Simulation summary

Calculations on Hf₅C₂N₃ (R-3m, no. 166) (ε_biax = +2.4% in the (0001) plane, all other strains zero) with MACE-MPA-0 (machine-learned potential) yield a strain energy per atom of 26.55 meV per atom and an average in-plane stress (σxx + σyy)/2 (tensile > 0) of 13.85 GPa.
Calculations on ordered Si₂.₅Ge₀.₅C₂ (Cm, no. 8) ([100], [010] shear strain component = +6.75%) with PET-OMat-S (machine-learned potential) yield a strain energy per atom of 16.45 meV per atom and a shearing stress of 6.100 GPa.
Calculations on ZrNb₃ (Cmmm, no. 65) (biaxial ε∥ = +1.2%, (001) plane) with PET-OMat-S (machine-learned potential) yield a strain energy per atom of 2.155 meV per atom and an average in-plane stress (σxx + σyy)/2 (tensile > 0) of 1.488 GPa.
With PET-OMAD-S (machine-learned potential), we obtain for ordered GaSb₀.₂₅As₀.₇₅ (P-43m, no. 215) (ε_[110] = +3%, uniaxial) a strain energy per atom of 5.876 meV per atom and an applied uniaxial stress (σ > 0 for tension) of 2.552 GPa.
Calculations on cadmium chromium sulfide thiospinel (biaxial ε∥ = +1.5%, (001) plane) with PET-OMat-S (machine-learned potential) yield a strain energy per atom of 2.174 meV per atom and an average in-plane stress (σxx + σyy)/2 (tensile > 0) of 1.294 GPa.
With Tersoff (force field), we obtain for ordered Si₀.₅Ge₀.₅ (Pmma, no. 51) (biaxial ε∥ = +1%, (010) plane) a strain energy per atom of 2.463 meV per atom and an average in-plane stress (σxx + σyy)/2 (tensile > 0) of 1.836 GPa.
With HSE06, we obtain for Ba₂TiSnO₆ (P4/mmm, no. 123) (biaxial ε∥ = -0.8%, (100) plane) (remark: doubtful: it includes the strain energy of another functional's geometry) a strain energy per atom of -3.400 meV per atom.
Calculations on Nb₇V (P2/m, no. 10) (ε_[010] = +1.6%, uniaxial) with GFN1-xTB (tight binding) yield a strain energy per atom of 2.038 meV per atom and an applied uniaxial stress (σ > 0 for tension) of 1.879 GPa.
Calculations on an ultrathin sheet of ordered MgI₁.₂₅Br₀.₇₅ (biaxial strain ε∥ = +4.5%) with PET-OMAD-S (machine-learned potential) yield a strain energy per atom of 20.27 meV per atom and an average in-plane stress σ2D (+ tensile, − compressive) of 1.407 N/m.
Calculations on K2SnBr6 (P21/c) (-1% biaxial strain in the (001) plane) with GGA-PBEsol yield a strain energy per atom of 0.284 meV per atom and an average in-plane stress (σxx + σyy)/2 (tensile > 0) of -0.111 GPa.
Calculations on ordered Ge₀.₇₅Si₀.₂₅ (P3m1, no. 156) (ε_biax = +1.5% in the (0001) plane, all other strains zero) with rSCAN yield a strain energy per atom of 6.154 meV per atom and an average in-plane stress (σxx + σyy)/2 (tensile > 0) of 2.895 GPa.
Calculations on In2Ga3As5 (C2) (-1.2% uniaxial strain along [100]) with PBE+D3 yield a strain energy per atom of 0.810 meV per atom and an applied uniaxial stress (σ > 0 for tension) of -0.870 GPa.
With optB88-vdW, we obtain for antifluorite magnesium stannide ([001], [110] shear strain component = +3%) (remark: doubtful: differences from other cells or methods may come from unequal k-meshes, smearings or other settings) a strain energy per atom of 2.839 meV per atom.
With GGA-PBE, we obtain for CuNbO₃ (R-3c, no. 167) (biaxial ε∥ = -2%, (0001) plane) a strain energy per atom of 10.07 meV per atom.
With non-SCC DFTB (tight binding), we obtain for w-BN (P63mc) (+3% uniaxial strain along [0001], other dimensions held) a strain energy per atom of 10.89 meV per atom and an applied uniaxial stress (σ > 0 for tension) of 17.03 GPa.
Calculations on calcite-type iron borate (R-3c, no. 167) (ε_[0001] = +1.6%, uniaxial) with MACE-MPA-0 (machine-learned potential) (remark: not the ground state) yield a strain energy per atom of 1.346 meV per atom and an applied uniaxial stress (σ > 0 for tension) of 2.862 GPa.
With PET-OMat-S (machine-learned potential), we obtain for a sheet of TaS2 (+1.5% biaxial strain in its plane) a strain energy per atom of 5.025 meV per atom and an average in-plane stress σ2D (+ tensile, − compressive) of 1.546 N/m.
Calculations on NiAs-type SnCu (P6₃/mmc, no. 194) (ε_[0001] = -4.5%, uniaxial) with GGA-PBE (remark: doubtful) yield a strain energy per atom of 17.44 meV per atom.
Calculations on Mn₃CuAs₂ (P4mm, no. 99) (ε_[110] = +2.4%, uniaxial) with PET-OMat-S (machine-learned potential) yield a strain energy per atom of 3.866 meV per atom and an applied uniaxial stress (σ > 0 for tension) of 3.586 GPa.
Calculations on ordered Cd₀.₇₅Hg₀.₂₅Te (Pm, no. 6) (ε_[010] = -1.5%, uniaxial) with Stillinger-Weber (force field) yield a strain energy per atom of 1.261 meV per atom and an applied uniaxial stress (σ > 0 for tension) of -0.778 GPa.
With WC, we obtain for layered LiTiO₂ (ε_[1-100] = +1.6%, uniaxial) (remark: doubtful: it includes the strain energy of another functional's geometry) a strain energy per atom of 2.042 meV per atom.
With revPBE, we obtain for K₄ZnP₂ (R-3m, no. 166) (biaxial ε∥ = -0.5%, (0001) plane) a strain energy per atom of 0.205 meV per atom and an average in-plane stress (σxx + σyy)/2 (tensile > 0) of -0.203 GPa.
With MACE-MPA-0 (machine-learned potential), we obtain for Mn₆GaSn (P-6m2, no. 187) (ε_[0001] = -0.8%, uniaxial) a strain energy per atom of 0.364 meV per atom and an applied uniaxial stress (σ > 0 for tension) of -1.091 GPa.
Calculations on ordered Sn₀.₅Ge₀.₂₅Si₀.₂₅ (P-4m2, no. 115) (ε_[110] = -1%, uniaxial) with GFN1-xTB (tight binding) yield a strain energy per atom of 0.361 meV per atom and an applied uniaxial stress (σ > 0 for tension) of -0.422 GPa.